[DFT (r2SCAN)] RuPS [P21/c]: lattice contribution to the thermal conductivity at 300 K (directional average, single isotope per element, r2SCAN + BTE) = 42.28 W/(m·K), proportion of heat-carrying phonon scattering due to four-phonon interactions in an r2SCAN BTE calculation at 300 K = 1 %
[DFT (r2SCAN)] MgBeB2O5 [P21/c], temperature: 300: lattice contribution to the thermal conductivity at 300 K (directional average, single isotope per element, r2SCAN + BTE) = 9.41 W/(m·K), proportion of heat-carrying phonon scattering due to four-phonon interactions in an r2SCAN BTE calculation at 300 K = 9 %, r2SCAN BTE mean free path Λ50 at 50% thermal conductivity accumulation at 300 K = 33.6 nm